Q: What does r2SCAN on HSE06 geometries give for a tin-vacancy complex (SnC–VC) in C in Fd3̄m, No. 227 (charge +1, spin 1/2, about C2h symmetry, nucleus: C with 3 C at 1.51 to 1.52 Å and 1 Sn at 2.10 Å, 2.85 Å from the atom with the most spin, mean of 4 alike)?
A: The net unpaired spin inside the atomic Voronoi polyhedron is 0.068 electrons.

Task: estimate the r2SCAN-D4/SMD//B3LYP-D4 result for the aqueous cleavage of the Si-O bond of Si(OH)3-OB(OH)3⁻ (a cluster model of borosilicate glass) by H3PO4 with H3O⁺ (3 further explicit waters, etchant at 1 mol/L, its parts already together, a second alternative to the lowest path found, associative path) (remark: this method missed its lab check).
Answer: largest free energy barrier at 25 °C measured from the reactants or any preceding minimum 56.9 kJ mol⁻¹

Q: What does r2SCAN give for an O atom (bonded to 2 In and 1 Ga; to 2 In and 2 Ga without the defect; 3.64 Å from the defect) at interstitial H (charge -1; as a hydroxyl; nearest metals Ga at 2.5 Å, In at 2.7 Å, In at 2.9 Å, In at 2.9 Å and In at 3.0 Å) in amorphous In-Ga-Zn oxide (In:Ga:Zn = 3:2:1) (remark: not checked against measurements; a learned potential made the glass; it may ionize in a larger cell; metals trap two of the electrons, and in HSE06 such forms are almost never as stable as charge +1; includes a lasting rearrangement of the glass; without the cell's charged background, about 0.2 eV higher per unit of positive charge; with the core hole its sign may differ)?
A: The O 1s binding energy shift without final-state effects, relative to the O average in the defect-free film is 0.12 eV and the initial-state chemical shift of the O 1s XPS binding energy from the same atom's defect-free value is -0.62 eV.

Task: estimate the rev-vdW-DF2 result for outward diffusion of O at the Al-terminated RuAl(100) surface (the most weakly bound atom of an adsorbed layer of 9.8 O atoms/nm² (7 per cell), with the others left on the surface, from its most stable site up to 2.15 Å deep to that on the surface) (remark: not checked against measurements; the layer reconstructs the surface, and other reconstructions may be lower; metastable, as a structure with a displaced host atom lies lower; a whole plane shifted sideways, so it may depend on the slab's size; a lower minimum on the inner side makes the barrier from there higher; the saddle leads to a state with another adatom moved; not the effective barrier, as the route passes a lower minimum that would trap the atom).
Answer: energy of the saddle point relative to the starting site, without zero-point energy 0.07 eV

Q: What does PBEsol give for an isolated Ta adatom at the A-type step (square microfacet) of Zr(0001) (remark: the adatom is metastable, as it's lower once it enters or rearranges the surface)?
A: The d_NN(Zr) at the step foot is 2.71 angstrom and the absolute value of the Hirshfeld magnetic moment at the step's foot is 0.00 Bohr magnetons.

Task: estimate the r2SCAN on HSE06 geometries result for the complex formed by niobium at the zirconium position and yttrium at the zirconium position (NbZr–YZr) in monoclinic ZrO₂ in P2₁/c, No. 14 (charge -1, spin 1/2, about C1 symmetry, nucleus: Nb with 7 O at 2.01 to 2.28 Å, part of the defect and with the most spin) (remark: transition-metal guests' couplings missed their lab check; much of the isotropic part may be the PAW potential's error; the PAW potential put a test molecule's isotropic part far off; the orbital term is left out, and may be large; in a test radical the isotropic part was over 25% off the all-electron value).
Answer: isotropic hyperfine parameter a(⁹³Nb) -261 MHz

Q: What does r2SCAN+rVV10 give for a surface Ti atom (bonded to 8 Si, and to N of the adsorbate; 0.1 Å above the adsorbate-free surface's top heavy atom) beside intact adsorbed W(NtBu)2(NMe2)2 on bare C54-TiSi2(001) (coverage 0.64 per nm²) (remark: the thin slab distorts; the surface is metastable, as it has a lower form; partly dissociated, with a bond stretched by over 18%; a bond of the surface opens)?
A: The Ti-Si bond length (min) is 2.59 angstrom, the longest Ti–Si bond length is 3.05 angstrom and the Ti–N bond length to the adsorbate is 2.08 angstrom.

Task: estimate the LDA result for the SnSSe/HfSe₂ heterobilayer (SnSSe on top, ordered S-Sn-Se from the bottom) under interlayer sliding from AbC AbC to AbC BcA stacking (sites lettered from the bottom, anions in capitals, strained to a common lattice) (remark: not checked against measurements; rough, as the gap is nearly or fully closed).
Answer: Δ(V_vac,top − V_vac,bottom) -7.9 mV, switchable P_2D (half the absolute change in vertical dipole per area) 0.035 pC/m, sliding barrier out of AbC AbC stacking 38.16 meV per unit cell, sliding barrier per area out of AbC AbC stacking 3.244 meV/Å², barrier for layer sliding away from the AbC BcA registry 5.26 meV per unit cell and maximum interlayer shear stress for sliding out of AbC AbC stacking 616 MPa

Task: estimate the HSE06 ΔSCF on r2SCAN geometries result for a Ga atom (neighbours O at 1.86, 1.87 and 1.90 Å; H at 1.61 Å; nearest metal Ga at 3.18 Å; 1.61 Å from the defect) at an O vacancy holding one H (charge +1; as H on metal; the missing O was bonded to 3 In and 1 Ga; nearest metals Ga at 1.9 Å, In at 2.3 Å, In at 2.6 Å, In at 2.7 Å and Ga at 3.6 Å) in indium gallium oxide (amorphous, 1 In per 1 Ga) (remark: not checked against measurements; a learned potential made the glass; without the cell's charged background, about 0.2 eV higher per unit of positive charge).
Answer: ΔE_B(Ga 2p) with respect to the pristine-film Ga average 0.84 eV

Task: estimate the PBE0-D3(BJ) on r2SCAN+rVV10 geometries result for one He atom in silicon-rich amorphous SiN:H network in which H makes up 13% of the atoms (Si₅₂N₅₆H₁₆ cell) (at one cell's bottleneck, in a ring of 9 Si and 5 N atoms, centred 1.33 Å from the nearest atom of the undisturbed glass, closest contact He to H 1.87 Å) (remark: not checked against measurements; the glass is a bond-switching model).
Answer: E_a for permeation (highest transition state on the easiest route through the glass vs. the free gas) 0.90 eV and energy barrier for diffusion along the easiest path through the glass (highest point minus lowest-energy site) 0.93 eV

Q: What does PBEsol on rescaled r2SCAN geometries give for a suspended (001)-oriented film, 4.12 nm in thickness, of NbAs in I4₁md, No. 109 (28 atomic layers, unlike faces with the top one Nb-terminated, 300 K, current along the more conductive in-plane <100> axis) (remark: not checked against measurements)?
A: The ballistic conductance per unit width at E − E_F = -0.2 eV is 16.4 G₀/nm, the ballistic conductance per unit width at E − E_F = -0.1 eV is 13.7 G₀/nm, the ballistic conductance per unit width at E − E_F = +0.1 eV is 7.63 G₀/nm and the ballistic conductance per unit width at E − E_F = +0.2 eV is 9.11 G₀/nm.

Task: estimate the r2SCAN on HSE06 geometries result for the complex formed by beryllium at the silicon position and magnesium at the silicon position (BeSi–MgSi) in 4H-SiC in P6₃mc, No. 186 (4H polytype, charge 0, spin 1, on the hexagonal site of Si and the hexagonal site of Si, about C1 symmetry, nucleus: C with 3 Si at 1.86 to 1.90 Å, 5.52 Å from the atom with the most spin) (remark: may be spin-contaminated).
Answer: net unpaired spin inside the atomic Voronoi polyhedron -0.249 electrons

Task: estimate the HSE06 on r2SCAN geometries result for an O atom (bonded to 3 Ga at 1.86 to 1.97 Å) in Ga₂O₃ (amorphous) (defect-free, quenched sample 7) (remark: such values missed their lab check; a learned potential made the glass).
Answer: oxygen-17 quadrupolar coupling C_Q 6.56 MHz

Task: estimate the r2SCAN+rVV10//rev-vdW-DF2 result for the RuHF₄* + H* → RuF₄* + H₂* step on the (0001) surface of Ru (remark: the same calculation in rev-vdW-DF2 missed its lab check; the saddle has no imaginary mode on a rigid slab).
Answer: ΔE‡ from the separately adsorbed reactants 1.04 eV

Task: estimate the r2SCAN result for IrO₂ in P4₂/mnm, No. 136 (rutile-type structure, in tension along [001], other stresses relaxed) (remark: not checked against measurements; run without spin, though a magnetic state lies lower at the highest stress; approximate; only a few wavevectors were tested).
Answer: Cauchy stress at the first lattice instability (soft-phonon type) 62.6 GPa and tensile ε_eng at instability onset 14.0 %

Task: estimate the HSE06 ΔSCF on r2SCAN+rVV10 geometries result for a C atom (in C12H28HfO4; bonded to 3 H and C; one of 8 alike) of reacted Hf(OiPr)4 (split into C9H21HfO3 (on O) and C3H7O (on Si)) on amorphous SiO₂ with 4.1 OH groups/nm² (coverage 0.34 per nm²) (remark: not checked against measurements; one small patch, and a learned potential made the glass; the surface is metastable, as it has a lower form; other products may be lower).
Answer: core-level C 1s binding-energy shift (relative to C bonded to 3 H and C in gaseous Hf(OiPr)4) -0.12 eV

Q: What does LDA give for rock-salt SrO with 1 Be for Sr in 16 formula units (stress-free, space group R3m, pseudocubic axes a ≤ b ≤ c, single domain at 0 K and fixed strain) (remark: the same calculation in r2SCAN+rVV10 missed its lab check)?
A: The smallest principal static dielectric constant ε_s,min is 16.0, the median eigenvalue of the static permittivity tensor ε_s is 16.7 and the largest principal zero-frequency dielectric constant is 16.7.

Q: What does PBE0-D4//rev-vdW-DF2 give for gaseous Zr2(C6H15NSi)2(NMe2)4 in the saturated vapor over solid Zr2(C6H15NSi)2(NMe2)4 (C6H15NSi has SMILES CC[Si]([N-2])(CC)CC) (molecular crystal, space group P21/c, 2 formula units per primitive cell, hypothetical packing copied from the Ti analogue) (remark: the same calculation in rev-vdW-DF2 missed its lab check on differences between like compounds; melting and decomposition are ignored; this method overstates metal-organics' vapor pressures, on average over tenfold)?
A: The mole fraction at the temperature giving a vapor pressure of 1 Torr is 1.

Task: estimate the r2SCAN + one-dimensional multiphonon theory with HSE06 coupling result for germanium at the titanium position (GeTi) in anatase TiO₂ (net spin 1 μB at charge +1 and 0 μB at charge 0) (remark: one charge would lose its carrier to a band; other routes probably dominate; such values missed their lab check badly, and real capture can be far faster).
Answer: direct nonradiative multiphonon electron capture cross section at T = 300 K, initial charge state +1 6.7e-21 cm²

Q: What does PBEsol give for the band of the antisymmetric deformation of GeH3 bonded to Si (mixed with the antisymmetric deformation of GeH3 bonded to Sn; 2 modes per cell) at the reacting site after the step Ge2H6(g) → GeH3* + GeH3* (at the two atoms of one dimer (bare Si and bare Sn)) on (001) face of silicon (2×1 structure, rest of the surface covered with H) (2.4 nm² cell) (remark: not checked against measurements; the product may have lower forms; rough, from few k-points)?
A: The IR intensity per cell summed over both in-plane directions is 63 km/mol.

Q: What does PBEsol ΔSCF on r2SCAN+rVV10 geometries give for an O atom (in C2H3O2; bonded to C, and to Hf of the surface) of reacted acetic acid (split into C2H3O2 (on Hf) and H (on O)) on clean surface of HfO₂ in the amorphous phase (coverage 0.84 per nm²) (remark: not checked against measurements; one small patch, and a learned potential made the glass; other products may be lower)?
A: The O 1s binding energy minus that of O bonded to C in gaseous AcOH is -1.08 eV.

Q: What does optB86b-vdW on r2SCAN geometries give for molybdenum diffusion via vacancies in Ni₂Al₃ in P3̄m1, No. 164 (on Al's site, paired with a vacancy of Al, rich limits set by the pure elements or spontaneous vacancies, ignoring other compounds) (remark: the same calculation in r2SCAN missed its lab check; diffusion in real samples may be far faster)?
A: The diffusion activation energy at the equilibrium vacancy concentration under Ni-rich conditions is 2.69 eV and the diffusion activation energy at the equilibrium vacancy concentration under Al-rich conditions is 3.72 eV.

Q: What does r2SCAN give for an O atom (bonded to 3 In and 2 Zn; 3.31 Å from the defect) at an O vacancy holding one H (charge +1; as H on metal; the missing O was bonded to 3 In; nearest metals In at 1.9 Å, In at 2.3 Å, In at 2.6 Å, Zn at 3.3 Å and Zn at 3.3 Å) in indium zinc oxide (amorphous, 1 In per 1 Zn) (remark: not checked against measurements; a learned potential made the glass; includes a lasting rearrangement of the glass; without the cell's charged background, about 0.2 eV higher per unit of positive charge; with the core hole its sign may differ)?
A: The O 1s binding energy shift without final-state effects, relative to the O average in the defect-free film is -0.04 eV and the initial-state chemical shift of the O 1s XPS binding energy from the same atom's defect-free value is 0.10 eV.

Q: What does ωB97M-V//ωB97X-D3(BJ) give for the gas-phase dissociation MoCl(NMe2)⁺ → MoCl + NMe2⁺ (rearranged) (remark: not checked against measurements)?
A: The D(0 K) is 1.77 eV.